CaCu2In (space group Fm-3m) / r²SCAN / formation energy -0.1 eV/atom